r2SCAN meta-GGA gives rhombohedral beryllium silicon nitride (No. 166) a total magnetic moment per atom of 0.00 μB/atom.